Formula	System	Method	Remark	Result
wurtzite zinc(II) oxide	technetium replacing zinc, net magnetization 2 μB (q = +3), 1 μB (q = +2)	DFT-r2SCAN	the spin is unsure; such barriers missed their lab check, and real ones can be far lower	classical activation energy for hole capture at charge +2, from the CC diagram 0.00 eV
α-cristobalite SiO2(101) with a single-silanol density of 4.9 nm⁻²	reaction Al-O-H* + ZrCl4 → Al-O-ZrCl3* + HCl (next cycle's ligand exchange; following O-H* + AlMe3 → O-AlMe2* + CH4 and then O-AlMe2* + H2O → O-AlMe(OH)* + CH4 and then O-AlMe(OH)* + H2O → O-Al(OH)2* + CH4; the grafted Al is bonded to one O and one OH of the surface), 1.63 nm² cell	HSE06-D3(BJ)//r2SCAN+rVV10	the starting surface has a lower form	energy of the slab's lowest unoccupied state relative to the vacuum level after reaction and removal of any gas-phase product -3.03 eV